DFT results

GeO₆SnZn₂ (space group #46); DFT-PBE (remark: doubtful: the cell and its end members may not have kept one structure); energy relative to the composition-weighted average of ZnGeO₃ and ZnSnO₃ in their Ibam forms -3.363 meV atom⁻¹